Calculations on one Ta atom on free-standing monolayer 1H-MoS2 with one Mo vacancy (where it lands) with r²SCAN+rVV10 (remark: this method missed its lab check) yield an atom-to-midplane distance of the sheet of 0.00 Å.